DFT (r2SCAN) predicts that LaMg2NbN4 (Pmn21) (remark: signs depend on the cell's orientation) has an e15 component of the piezoelectric stress tensor of 0.07 C m⁻², an e24 component of the piezoelectric stress tensor of 0.57 C m⁻², an e31 component of the piezoelectric stress tensor of 0.56 C m⁻², an e32 component of the piezoelectric stress tensor of 0.49 C m⁻² and an e33 component of the piezoelectric stress tensor of -1.12 C m⁻².
DFT (r2SCAN) predicts that ZnAlON (Pca21) (remark: signs depend on the cell's orientation) has an e15 component of the piezoelectric stress tensor of -0.39 C m⁻², an e24 component of the piezoelectric stress tensor of -0.39 C m⁻², an e31 component of the piezoelectric stress tensor of -0.66 C m⁻², an e32 component of the piezoelectric stress tensor of -0.72 C m⁻² and an e33 component of the piezoelectric stress tensor of 1.06 C m⁻².
DFT (r2SCAN) predicts that Zn₄SeS₃ (P-43m) (remark: signs depend on the cell's orientation) has an e14 component of the piezoelectric stress tensor of -0.09 C m⁻².
DFT (r2SCAN) predicts that ferroelectric orthorhombic HfO₂ (remark: signs depend on the cell's orientation) has an e15 component of the piezoelectric stress tensor of 0.29 C m⁻², an e24 component of the piezoelectric stress tensor of -0.64 C m⁻², an e31 component of the piezoelectric stress tensor of 1.83 C m⁻², an e32 component of the piezoelectric stress tensor of 1.46 C m⁻² and an e33 component of the piezoelectric stress tensor of 1.29 C m⁻².
r2SCAN and HSE06 predicts that Cu₂ZrF₈ (I222) (remark: signs depend on the cell's orientation) has an e14 component of the piezoelectric stress tensor of 0.00 C m⁻², an e25 component of the piezoelectric stress tensor of -0.09 C m⁻² and an e36 component of the piezoelectric stress tensor of -0.02 C m⁻².
DFT (r2SCAN) predicts that InB3O6 (C2) (remark: signs depend on the cell's orientation) has an e34 component of the piezoelectric stress tensor of -0.01 C m⁻² and an e36 component of the piezoelectric stress tensor of -0.27 C m⁻².
DFT (r2SCAN) predicts that Ca2ZnAsP (Cmc21) (remark: signs depend on the cell's orientation) has an e15 component of the piezoelectric stress tensor of -0.08 C m⁻², an e24 component of the piezoelectric stress tensor of -0.38 C m⁻², an e31 component of the piezoelectric stress tensor of -0.04 C m⁻², an e32 component of the piezoelectric stress tensor of -0.69 C m⁻² and an e33 component of the piezoelectric stress tensor of 1.05 C m⁻².
r2SCAN+rVV10 and r2SCAN predicts that CuAlGeTe4 (I-4) (remark: signs depend on the cell's orientation) has an e14 component of the piezoelectric stress tensor of -0.03 C m⁻², an e15 component of the piezoelectric stress tensor of 0.12 C m⁻², an e31 component of the piezoelectric stress tensor of 0.11 C m⁻² and an e36 component of the piezoelectric stress tensor of -0.14 C m⁻².
DFT (r2SCAN) predicts that CsTi₃O(PO₄)(P₂O₇)₂ (Cm) (remark: signs depend on the cell's orientation) has an e11 component of the piezoelectric stress tensor of -0.11 C m⁻², an e12 component of the piezoelectric stress tensor of 0.06 C m⁻², an e13 component of the piezoelectric stress tensor of -0.03 C m⁻², an e15 component of the piezoelectric stress tensor of -0.06 C m⁻², an e24 component of the piezoelectric stress tensor of -0.28 C m⁻² and an e26 component of the piezoelectric stress tensor of -0.01 C m⁻².
r2SCAN+rVV10 and r2SCAN gives 4H-PbI₂ (P6₃mc) (remark: signs depend on the cell's orientation) an e15 component of the piezoelectric stress tensor of 0.07 C m⁻², an e31 component of the piezoelectric stress tensor of 0.01 C m⁻² and an e33 component of the piezoelectric stress tensor of 0.00 C m⁻².
DFT (r2SCAN) gives Ag₂CdSiTeS₃ (Cm) (remark: signs depend on the cell's orientation) an e31 component of the piezoelectric stress tensor of 0.20 C m⁻², an e32 component of the piezoelectric stress tensor of -0.24 C m⁻², an e33 component of the piezoelectric stress tensor of -0.04 C m⁻² and an e35 component of the piezoelectric stress tensor of -0.01 C m⁻².
r2SCAN+U and HSE06 predicts that MnSnGeO6 (P42nm) (remark: signs depend on the cell's orientation) has an e15 component of the piezoelectric stress tensor of 0.11 C m⁻², an e31 component of the piezoelectric stress tensor of 0.05 C m⁻² and an e33 component of the piezoelectric stress tensor of 0.04 C m⁻².
DFT (r2SCAN) gives InAl₂P₃ (Cc) (remark: signs depend on the cell's orientation) an e31 component of the piezoelectric stress tensor of -0.01 C m⁻², an e32 component of the piezoelectric stress tensor of 0.00 C m⁻², an e33 component of the piezoelectric stress tensor of 0.02 C m⁻² and an e35 component of the piezoelectric stress tensor of 0.00 C m⁻².
r2SCAN+rVV10 and r2SCAN predicts that C₉H₂₀Br₅N (I-4) (remark: signs depend on the cell's orientation) has an e14 component of the piezoelectric stress tensor of -0.04 C m⁻², an e15 component of the piezoelectric stress tensor of 0.01 C m⁻², an e31 component of the piezoelectric stress tensor of 0.04 C m⁻² and an e36 component of the piezoelectric stress tensor of -0.03 C m⁻².
DFT (r2SCAN) gives RbSb(SO₄)F₂ (Pna2₁) (remark: signs depend on the cell's orientation) an e15 component of the piezoelectric stress tensor of 0.12 C m⁻², an e24 component of the piezoelectric stress tensor of -0.25 C m⁻², an e31 component of the piezoelectric stress tensor of 0.14 C m⁻², an e32 component of the piezoelectric stress tensor of 0.00 C m⁻² and an e33 component of the piezoelectric stress tensor of 0.13 C m⁻².
DFT (r2SCAN) gives BaSi₆N₈ (Imm2) (remark: signs depend on the cell's orientation) an e15 component of the piezoelectric stress tensor of -0.20 C m⁻², an e24 component of the piezoelectric stress tensor of 0.34 C m⁻², an e31 component of the piezoelectric stress tensor of -0.66 C m⁻², an e32 component of the piezoelectric stress tensor of 0.25 C m⁻² and an e33 component of the piezoelectric stress tensor of -0.64 C m⁻².
r2SCAN+U and HSE06 gives CaLaCrMoO₆ (Pc) (remark: signs depend on the cell's orientation) an e11 component of the piezoelectric stress tensor of 0.17 C m⁻², an e12 component of the piezoelectric stress tensor of -0.17 C m⁻², an e13 component of the piezoelectric stress tensor of -0.18 C m⁻², an e15 component of the piezoelectric stress tensor of 0.01 C m⁻², an e24 component of the piezoelectric stress tensor of -0.04 C m⁻² and an e26 component of the piezoelectric stress tensor of -0.09 C m⁻².
DFT (r2SCAN) gives CuGe2P3 (Cc) (remark: signs depend on the cell's orientation) an e31 component of the piezoelectric stress tensor of 0.07 C m⁻², an e32 component of the piezoelectric stress tensor of 0.08 C m⁻², an e33 component of the piezoelectric stress tensor of -0.32 C m⁻² and an e35 component of the piezoelectric stress tensor of 0.04 C m⁻².
r2SCAN+rVV10 and r2SCAN gives Cd3ZnSe4 (P-43m) (remark: signs depend on the cell's orientation) an e14 component of the piezoelectric stress tensor of 0.19 C m⁻².
r2SCAN+U and HSE06 gives Mg₂FeTeO₆ (P1) (remark: signs depend on the cell's orientation) an e21 component of the piezoelectric stress tensor of 0.19 C m⁻², an e22 component of the piezoelectric stress tensor of -0.05 C m⁻², an e23 component of the piezoelectric stress tensor of -0.02 C m⁻², an e24 component of the piezoelectric stress tensor of 0.03 C m⁻², an e25 component of the piezoelectric stress tensor of -0.04 C m⁻² and an e26 component of the piezoelectric stress tensor of 0.07 C m⁻².
DFT (r2SCAN) gives LuScO₃ (P6₃cm) (remark: signs depend on the cell's orientation) an e15 component of the piezoelectric stress tensor of 0.01 C m⁻², an e31 component of the piezoelectric stress tensor of -0.08 C m⁻² and an e33 component of the piezoelectric stress tensor of -0.60 C m⁻².
r2SCAN and PBEsol+U predicts that ScIn₂CrS₆ (R3) (remark: signs depend on the cell's orientation) has an e11 component of the piezoelectric stress tensor of -0.06 C m⁻², an e14 component of the piezoelectric stress tensor of 0.13 C m⁻², an e15 component of the piezoelectric stress tensor of 0.21 C m⁻², an e22 component of the piezoelectric stress tensor of 0.17 C m⁻², an e31 component of the piezoelectric stress tensor of 0.09 C m⁻² and an e33 component of the piezoelectric stress tensor of -0.44 C m⁻².
DFT (r2SCAN) gives Ag₂HgGeS₄ (Pc) (remark: signs depend on the cell's orientation) an e31 component of the piezoelectric stress tensor of 0.02 C m⁻², an e32 component of the piezoelectric stress tensor of -0.03 C m⁻², an e33 component of the piezoelectric stress tensor of 0.01 C m⁻² and an e35 component of the piezoelectric stress tensor of 0.22 C m⁻².
DFT (r2SCAN) gives LiBO₂ (I-42d) (remark: signs depend on the cell's orientation) an e14 component of the piezoelectric stress tensor of 0.06 C m⁻² and an e36 component of the piezoelectric stress tensor of 1.22 C m⁻².